First-principles data

| compound | case | method | remark | result |
|---|---|---|---|---|
| amorphous Al2O3 with 7.2 OH per nm² | bis(cyclopentadienyl)dihydridomolybdenum adsorbed on a full inhibitor layer of (dimethylamino)trimethylsilane (bound by SiMe3(NMe2) + H* → SiC3H9* + C2H7N; 2.7 per nm²), less one molecule per cell,, 1.11 nm² cell | r²SCAN+rVV10 | one patch of a glass that a learned potential made; the slab has a lower form | d_min(H_molecule–O_surface) 2.04 angstrom; height of the precursor Mo atom above the topmost heavy atom of the undisturbed layer 0.1 angstrom; net charge of the adsorbed molecule by Bader charge analysis 0.03 e |
| amorphous In-Ga-Zn-O (In:Ga:Zn = 1:2:1) | Zn atom (neighbours O at 1.91, 1.94 and 2.18 Å; H at 1.61 Å; nearest metal Ga at 3.14 Å; 1.61 Å from the defect) at interstitial H (charge -1; as H on metal; nearest metals Zn at 1.6 Å, In at 1.9 Å, Ga at 2.8 Å, In at 2.9 Å and In at 2.9 Å) | LAK on r²SCAN geometries | such values missed their lab check; a learned potential made the glass; usually not the lowest form at this charge | C_Q(⁶⁷Zn) 24.8 MHz; electric field gradient asymmetry parameter 0.33 |
| *Al(CH3CH(CH2)CH3)3I → *Al(CH3CH(CH2)CH3)3 + *I on γ-TiAl(110) (Al-terminated) | - | harmonic transition-state theory on optB88-vdW//rev-vdW-DF2 | the same calculation in rev-vdW-DF2 missed its lab check on barriers | log10 of the forward rate coefficient in s⁻¹ at 200 °C 10.5; log10 of the forward rate coefficient in s⁻¹ at 300 °C 10.9; log10 of the forward rate coefficient in s⁻¹ at 400 °C 11.2; log10 of the backward rate constant in site⁻¹ s⁻¹ at 300 °C and unit coverages 13.1 |
| the gas-phase dissociation SOI2 → SI2 + O | - | ωB97M-V//ωB97X-D3(BJ) | not checked against measurements | 0 K bond dissociation energy 3.75 eV |
| splitting of Ti(HCl)(NH2)* into Ti(NH2)* + HCl* on the mixed nitrogen/titanium-terminated TiN(100) surface | - | rev-vdW-DF2 | this method missed its lab check; freeing the products takes more than this barrier; a reactant or product has no intact minimum | activation barrier relative to the adsorbed reactant 0.43 eV |
| amorphous Ga2O3 | Ga atom (bonded to 5 O; 3.48 Å from the defect) at an O vacancy holding two H (charge +2; as one H on metal and a hydroxyl; the missing O was bonded to 3 Ga; nearest metals Ga at 1.8 Å, Ga at 1.9 Å, Ga at 2.4 Å, Ga at 3.1 Å and Ga at 3.5 Å) | r2SCAN | not checked against measurements; a learned potential made the glass; without the cell's charged background, about 0.2 eV higher per unit of positive charge; with the core hole its sign may differ | initial-state Ga 1s binding energy relative to the average for gallium in the defect-free film -0.18 eV; initial-state contribution to the Ga 1s binding energy shift, referenced to the same atom with no defect present -0.01 eV |
| SiF2 adsorbed on Si/Ti-terminated Ti5Si3(0001) | - | detailed balance with unit sticking on RPBE//rev-vdW-DF2 | the same calculation in rev-vdW-DF2 missed its lab check on binding energies; the program warned about an electronic state | common logarithm of the desorption rate coefficient k_des in s⁻¹ at 200 °C -2.4; common logarithm of the desorption rate coefficient k_des in s⁻¹ at 300 °C 1.0; common logarithm of the desorption rate coefficient k_des in s⁻¹ at 400 °C 3.4 |
| cubic gallium arsenide | gold-on-gallium substitution (Au_Ga), defects of charge -2 at 1×10²⁰ cm⁻³, 300 K, single-mode relaxation time approximation, no scattering by free electrons or holes | HSE06 (partly with r²SCAN force constants) + T-matrix and Boltzmann transport | the same calculation in r2SCAN missed its lab check on dopants that give free carriers; the defect's scattering is probably a little low; from a small supercell, whose images affect the defect strongly | cut-off frequency below which phonon modes account for 50% of the lattice heat conduction 2.1 THz; phonon MFP at 50% thermal conductivity accumulation 96 nm |